First-principles data

| crystal | space group | system | theory | E_vac − E_VBM [eV] |
|---|---|---|---|---|
| AlB2PAs2 | Imm2 | (100) surface, 8.8 Å film | r²SCAN | 5.60 |
| ZrSn2S5Se | Cm, #8 | two-dimensional structure, 1 ML | r²SCAN+D3(BJ) | 6.48 |
| SrAgP(11-20) slab | P63/mmc, #194 | 4.4 Å thick film | HISS | 3.79 |
| MgCd2O3(100) slab | Cmc21, #36 | 15.8 Å thick film | HSE06 | 6.52 |
| cubic K2GeF6(110) slab | - | 5.8 Å thick film | PBEsol | 8.58 |
| SrAl2Ge2O8(10-11) slab | P-3, #147 | 11.9 Å thick film | PBEsol | 6.06 |
| Ag2GeSTe2(010) slab | Cmc21, #36 | 7.3 Å thick film | HSE12s | 5.79 |
| SiS2 | - | (010) surface slab, thickness ~12 Å, Te replacing the outermost S atoms | HSE06 | 6.34 |
| HfZr2SiC4(11-20) slab | P3m1, #156 | 3.4 Å thick film | HSE06 | 4.11 |
| CuGe2P3(010) slab | Cc, #9 | 11.3 Å thick film | HSE06 | 5.04 |
| pyrite-type PtO2(001) slab | - | 7.4 Å thick film | r²SCAN | 6.67 |
| Sr2Sc2O5(001) slab | C2/m, #12 | 11.1 Å thick film | HSE06 | 6.20 |